Computed values

Q: What does transition-state theory on HSE06-D3(BJ)//r2SCAN+rVV10 give for the reaction MoF6 → MoF5* + F* on fluorine-functionalized amorphous Al2O3 at a coverage of 7.2 F/nm² (1.11 nm² cell, gas at 10 Pa) (remark: r2SCAN+rVV10 missed its lab check on sticking probabilities; a lower, reacted state exists; one patch of a glass that a learned potential made; the slab has a lower form)?
A: The log10 of the reverse rate constant in s⁻¹ (250 °C) is 10.8.

Task: estimate the transition-state theory on rev-vdW-DF2//r2SCAN+rVV10 result for the reaction Mo(PhEt)2 → C16H19Mo* + H* (by C-H scission; Mo(PhEt)2 = bis(ethylbenzene)molybdenum) at a full inhibitor layer of trimethoxy(propyl)silane (bound by Si(nPr)(OMe)3 → SiC5H13O2* + CH2O* + ½ H2; 2.0 per nm²), less one molecule per cell, on clean Mo(110) (1.54 nm² cell, gas at 10 Pa) (remark: not checked against measurements; from a constrained structure, not a true saddle; with estimated vibrations).
Answer: log10 of the reverse rate constant in s⁻¹ (250 °C) 3.0 and log10 of the reaction probability per collision (250 °C) 0.0

Q: What does transition-state theory on optB88-vdW//r2SCAN+rVV10 give for the reaction Ru(dmbd)(CO)3 → C9H9O3Ru* + H* (by C-H scission; Ru(dmbd)(CO)3 = tricarbonyl(2,3-dimethylbutadiene)ruthenium) at a full inhibitor layer of 3-hexyne (bound by hexyne → C6H9* + ½ H2; 3.2 per nm²), less one molecule per cell, on clean Ru(0001) (1.57 nm² cell, gas at 10 Pa) (remark: not checked against measurements; a product has no bond to the surface, and might desorb; with estimated vibrations)?
A: The log10 of the reverse rate constant in s⁻¹ (250 °C) is 10.5.

Task: estimate the transition-state theory on HSE06-D3(BJ)//r2SCAN+rVV10 result for the reaction [C4H9S]* + MoO2Cl2 → Cl* + [C4H9S]MoO2Cl at a full inhibitor layer of butanethiol (bound by BuSH + OH* → C4H9S* + H2O; 3.3 per nm²) on a-HfO2 with a surface OH coverage of 6.7 per nm² (1.19 nm² cell, gas at 10 Pa) (remark: not checked against measurements; from a constrained structure, not a true saddle; in the adsorbed product the ligand only bridges to the surface; one patch of a glass that a learned potential made; the constraint may raise the top; the products lie above the transition state; with estimated vibrations).
Answer: log10 of the reverse rate constant in s⁻¹ (400 °C) 12.2

Task: estimate the transition-state theory on optB88-vdW//r2SCAN+rVV10 result for the reaction Si(nPr)(OMe)3 → Si(nPr)(OMe)2* + OMe* (Si(nPr)(OMe)3 = trimethoxy(propyl)silane) on clean (001) surface of C54-TiSi2 (1.57 nm² cell, gas at 10 Pa) (remark: r2SCAN+rVV10 missed its lab check on sticking probabilities; a lower, reacted state exists; other bonds change too; the slab has a lower form).
Answer: log10 of the reverse rate constant in s⁻¹ (250 °C) 9.8

Task: estimate the transition-state theory on rev-vdW-DF2//r2SCAN+rVV10 result for the reaction MoOCl4 → MoOCl3* + Cl* at a full inhibitor layer of acetylacetone (enol) (bound by Hacac → C5H7O2* + ½ H2; 3.4 per nm²) on bare TiN(100) (1.78 nm² cell, gas at 10 Pa) (remark: not checked against measurements; a product has no bond to the surface, and might desorb; each molecule is taken to wait as the bound ion; its electronic state is in doubt; with estimated vibrations).
Answer: log10 of the reverse rate constant in s⁻¹ (400 °C) 4.1

Q: What does transition-state theory on optB88-vdW//r2SCAN+rVV10 give for the reaction PC4H11O3* → PC4H10O2* + HO* at a full inhibitor layer of butylphosphonic acid (bound by BuPO3H2 → PC4H10O3* + ½ H2; 5.4 per nm²) on clean W(110) (1.48 nm² cell) (remark: r2SCAN+rVV10 missed its lab check on layers' densities and losses; an unconfirmed saddle; other bonds change too; the products may lie far above their lowest places; with estimated vibrations)?
A: The log10 of the reverse rate constant in s⁻¹ (250 °C) is 6.8.

Task: estimate the transition-state theory on HSE06-D3(BJ)//r2SCAN+rVV10 result for the reaction O-H* + HfCp2Cl2 → O-Hf(C5H5)2Cl* + HCl (HfCp2Cl2 = dichlorobis(cyclopentadienyl)hafnium) on amorphous SiO2 with 4.1 OH per nm² (1.45 nm² cell, gas at 10 Pa) (remark: r2SCAN+rVV10 missed its lab check on sticking probabilities; a lower path may exist; one patch of a glass that a learned potential made; the slab has a lower form).
Answer: log10 of the reverse rate constant in s⁻¹ (250 °C) 10.7 and log10 of the reaction probability per collision (250 °C) -2.8

Q: What does transition-state theory on r2SCAN+rVV10 give for the reaction [C4H10O3P]* + HfCp(NMe2)3 → NMe2* + [C4H10O3P]Hf(C5H5)(NMe2)2* (HfCp(NMe2)3 = (cyclopentadienyl)tris(dimethylamido)hafnium) at a full inhibitor layer of butylphosphonic acid (bound by BuPO3H2 → PC4H10O3* + ½ H2; 5.4 per nm²) on bare Cu(111) (1.48 nm² cell, gas at 10 Pa) (remark: not checked against measurements; a higher saddle may lie on the way; a product has no bond to the surface, and might desorb; a surface atom is drawn up, over an unknown barrier; an inhibitor lifts off the surface, over an unknown barrier; from a constrained structure, not a true saddle; the true top may be higher; with estimated vibrations)?
A: The log10 of the reverse rate constant in s⁻¹ (250 °C) is 11.8.